Simulation summary

Calculations on VBiO4 (P4/nbm, No. 125) (under biaxial strain of -1% in the (001) plane) with PBEsol yield a strain along the (001) plane normal of 0.990 %.
With LDA, we obtain for C11b NbSi2 (under biaxial strain of +1% in the (001) plane) a strain along the (001) plane normal of -0.475 %.
Calculations on CuZrSiAs (P4/nmm, No. 129) (under biaxial strain of -2% in the (001) plane) with r2SCAN yield a strain along the (001) plane normal of 1.908 %.
With PBE, we obtain for Ru2CaSrO6 (I-42m, No. 121) (under biaxial strain of +1.2% in the (001) plane) a strain along the (001) plane normal of -0.871 %.
With LDA, we obtain for Sc4CuAgAl2 (P4/mmm) (-1% biaxial strain in the (001) plane) a strain along the (001) plane normal of 1.404 %.
Calculations on TiZrO4 (I-4m2, No. 119) (under biaxial strain of +1% in the (001) plane) with PBEsol yield a strain along the (001) plane normal of -1.314 %.
With PBE, we obtain for Na2MnZnSb2 (P-4m2) (+2% biaxial strain in the (001) plane) a strain along the (001) plane normal of -1.402 %.
Calculations on SnSi2 (I-4m2, No. 119) (under biaxial strain of -2.25% in the (001) plane) with PBEsol yield a strain along the (001) plane normal of 1.942 %.
With PBEsol, we obtain for GdFe4Al8 (I4/mmm) (-2.4% biaxial strain in the (001) plane) a strain along the (001) plane normal of 1.029 %.
Calculations on MoGeSi (Pnma) (+2.4% biaxial strain in the (001) plane) with PBEsol yield a strain along the (001) plane normal of -1.089 %.
With r2SCAN, we obtain for ε-TiH2 (I4/mmm) (+0.8% biaxial strain in the (001) plane) a strain along the (001) plane normal of -0.909 %.
With r2SCAN, we obtain for CuZrSi2 (P4/nmm, No. 129) (under biaxial strain of -3% in the (001) plane) a strain along the (001) plane normal of 3.066 %.
With PBEsol, we obtain for NiW (P4/mmm, No. 123) (under biaxial strain of -2.4% in the (001) plane) a strain along the (001) plane normal of 3.251 %.
Calculations on CoNa5SO2 (P4/mmm, No. 123) (under biaxial strain of -0.5% in the (001) plane) with PBE yield a strain along the (001) plane normal of 0.214 %.
With r2SCAN, we obtain for NbTaTiC3 (I4mm, No. 107) (under biaxial strain of +1.6% in the (001) plane) a strain along the (001) plane normal of -0.651 %.
With PBEsol, we obtain for SnSi2C3 (I-4m2, No. 119) (under biaxial strain of +1.2% in the (001) plane) a strain along the (001) plane normal of -0.988 %.
Calculations on HgBr2 (P42/nmc, No. 137) (under biaxial strain of -3% in the (001) plane) with r2SCAN+D3(BJ) yield a strain along the (001) plane normal of 4.997 %.
Calculations on SnTiPb2O6 (I4mm, No. 107) (under biaxial strain of +1% in the (001) plane) with PBE yield a strain along the (001) plane normal of -2.021 %.
Calculations on Zr2PbBaO6 (I4mm, No. 107) (under biaxial strain of -1.6% in the (001) plane) with PBEsol yield a strain along the (001) plane normal of 1.579 %.
With PBE, we obtain for BaSrHf2O6 (P4/mmm) (-0.8% biaxial strain in the (001) plane) a strain along the (001) plane normal of 0.377 %.
Calculations on CuSnO2 (P4mm) (+3% biaxial strain in the (001) plane) with rev-vdW-DF2 yield a strain along the (001) plane normal of -6.913 %.
Calculations on PdAuPb4 (I422) (+1.2% biaxial strain in the (001) plane) with r2SCAN yield a strain along the (001) plane normal of -1.442 %.
Calculations on Ni2La3B2N3 (I4/mmm, No. 139) (under biaxial strain of +2.4% in the (001) plane) with r2SCAN yield a strain along the (001) plane normal of -1.862 %.
Calculations on Al2BiLaO6 (I-42m, No. 121) (under biaxial strain of -0.75% in the (001) plane) with PBE yield a strain along the (001) plane normal of 0.663 %.
With r2SCAN, we obtain for RuHfSr2O6 (P4/mbm, No. 127) (under biaxial strain of +1% in the (001) plane) a strain along the (001) plane normal of -0.562 %.
Calculations on Cs2LiLaCl6 (P4/mmm) (-3% biaxial strain in the (001) plane) with PBE yield a strain along the (001) plane normal of 1.501 %.
Calculations on rutile MnF2 (under biaxial strain of +1.2% in the (001) plane) with PBEsol (remark: not the ground state) yield a strain along the (001) plane normal of -1.131 %.
With r2SCAN, we obtain for Mg4CdO5 (I-4m2, No. 119) (under biaxial strain of -0.8% in the (001) plane) a strain along the (001) plane normal of 1.180 %.
With PBEsol, we obtain for AlCuAgPt (Pmmm, No. 47) (under biaxial strain of -1% in the (001) plane) (remark: doubtful) a strain along the (001) plane normal of 1.220 %.
Calculations on AlGa4As5 (I-4, No. 82) (under biaxial strain of -1.6% in the (001) plane) with PBEsol yield a strain along the (001) plane normal of 1.510 %.
With PBEsol, we obtain for Sc2Te3 (C2/c, No. 15) (under biaxial strain of +1% in the (001) plane) a strain along the (001) plane normal of -0.667 %.
With PBEsol, we obtain for La2RuAlO6 (I4/m) (-1% biaxial strain in the (001) plane) a strain along the (001) plane normal of 0.816 %.